DFT results

crystal  symmetry  method  average volume per atom [A^3/atom]
Ti6BAs2  P-62m  HSE06  14.6